DFT results

Q: What does transition-state theory on rev-vdW-DF2//r2SCAN+rVV10 (no better than guessing on published processes) give for the initial uptake of Mo(CO)6 after the inhibitor iodoethane (100 Pa; a layer with a one-molecule gap in each cell wherever it stays) on clean W(110) vs. a-Si3N4 bearing 4.3 NH2/nm² and 4.3 NH/nm² (P_prec = 10 Pa) (remark: this method missed its lab check on sticking probabilities; first steps on ideal surfaces, not a film's selectivity; one patch of a glass that a learned potential made; the slab has a lower form; this approach missed its lab check on selectivity; uptake on W(110) may be too high)?
A: The log10 of the W(110)/Si3N4 uptake rate ratio at 150 °C is 13.2, the log10 of the W(110)/Si3N4 uptake rate ratio at 250 °C is 11.5 and the log10 of the W(110)/Si3N4 uptake rate ratio at 350 °C is 10.3.